First-principles data

When BaYRe4P4 (P4/mmm) (at 3 GPa) is calculated with HSE12s, the volume is 17.9 Å³ per atom.

We ran M11 on SnF4 (C2/c) and found that its calculated smallest direct gap is 11.35 eV.

When Au<sub>2</sub>AlBSe<sub>4</sub> (I-4, No. 82) (in the Ag<sub>2</sub>AlBSe<sub>4</sub> lattice) is calculated with r2SCAN+D3(BJ), the electron effective mass is 0.09 electron masses.

When Mg3YTe4 (Cmmm) (+3% biaxial strain in the (001) plane) is calculated with LDA, the volume is 27.2 Å³ per atom.

When ZrMo2CrN4 (P3m1) is calculated with HSE06, the largest spin moment on one atom is 2.774 μB.

We ran PBEsol+DMFT on Pd3InSn2 (P6/mmm) (P6/mmm order with 60% unlike pairs) and found that its largest lasting moment of a d shell in the paramagnet is 0.009 μB, its largest instantaneous moment of a d shell is 0.686 μB and its mass enhancement of the quasiparticles is 1.012.

We ran PBEsol on MgZrNi<sub>2</sub> (P4<sub>2</sub>/mmc, No. 131) and found that its volume is 15.1 Å³ per atom.

When CuGe<sub>2</sub>SSe<sub>2</sub> (P3m1, No. 156) is calculated with PET-MAD-S 1.6 (machine-learned potential) (remark: without LO-TO splitting), the highest zone-center phonon is 240 cm⁻¹.

We ran DD-PBE0 on Y<sub>2</sub>O<sub>2</sub>Te (I4/mmm, No. 139) (-1% equibiaxial strain in (110)) and found that its calculated smallest direct gap is 3.164 eV.

We ran rVV10 on CCl<sub>3</sub>F<sub>3</sub>Ge (C2/m, No. 12) (uniaxial strain ε = +3% along [100]) and found that its volume is 21.5 Å³ per atom.

When Fe<sub>7</sub>Mn<sub>3</sub> (P3m1, No. 156) is calculated with MEAM (force field), the lowest optical phonon at the zone centre (negative if imaginary) is 31.96 cm⁻¹.

We ran vdW-DF2 on TiPSe (Immm, No. 71) and found that its density of states within about 0.2 eV of the Fermi level is 0.158 states/eV per atom.

When Ca<sub>3</sub>ScPt<sub>4</sub> (P4/mmm, No. 123) is calculated with HSE03 (remark: doubtful), the density of states within about 0.2 eV of the Fermi level is 0.384 states/eV per atom.

We ran r2SCAN on Al<sub>4</sub>GeSb<sub>2</sub>Se (I-42m, No. 121) (in the Ga<sub>4</sub>GeSb<sub>2</sub>Se lattice) and found that its bulk modulus is 60 GPa.

When RbScSSe (R3m) is calculated with HSE06, the calculated band gap is 2.49 eV.

When W2MoSe6 (P-6m2) (-1.5% biaxial strain in the (0001) plane) is calculated with evGW0@r2SCAN, the calculated smallest direct gap is 2.223 eV.